Cr3Al in Pm-3n, cubic
functional: PBEsol+DMFT
largest lasting moment of a d shell in the paramagnet: 0.186 μB
largest instantaneous moment of a d shell: 1.986 μB
mass enhancement of the quasiparticles: 1.283

MgTiIrAl in F-43m
functional: PBEsol+DMFT
largest lasting moment of a d shell in the paramagnet: 0.051 μB
largest instantaneous moment of a d shell: 1.636 μB

C54 titanium disilicide, -1% isotropic strain within the (010) plane
functional: PBEsol+DMFT
largest lasting moment of a d shell in the paramagnet: 0.064 μB
largest instantaneous moment of a d shell: 1.639 μB
mass enhancement of the quasiparticles: 1.092

Hf2TiMnAl3 in P6mm, hexagonal, [11-20] axis strained uniaxially by +2%
functional: PBEsol+DMFT
largest lasting moment of a d shell in the paramagnet: 2.130 μB
largest instantaneous moment of a d shell: 2.818 μB

Hf2Ti2O in P4/mmm, tetragonal, [110] axis strained uniaxially by +2%
functional: PBEsol+DMFT
largest lasting moment of a d shell in the paramagnet: 0.155 μB
largest instantaneous moment of a d shell: 1.604 μB
mass enhancement of the quasiparticles: 1.134

Ni2Ga2Sn in P-3m1, trigonal, -4.5% isotropic strain within the (0001) plane
functional: PBEsol+DMFT
largest lasting moment of a d shell in the paramagnet: 0.026 μB
largest instantaneous moment of a d shell: 0.938 μB
mass enhancement of the quasiparticles: 1.107

LaScPd2 in P4/mmm, tetragonal
functional: PBEsol+DMFT
largest lasting moment of a d shell in the paramagnet: 0.018 μB
largest instantaneous moment of a d shell: 0.729 μB
mass enhancement of the quasiparticles: 1.005

cobalt antimony sulfide in Pmn21, orthorhombic, in the CoAsS lattice
functional: PBEsol+DMFT
largest lasting moment of a d shell in the paramagnet: 0.034 μB
largest instantaneous moment of a d shell: 1.283 μB
mass enhancement of the quasiparticles: 1.160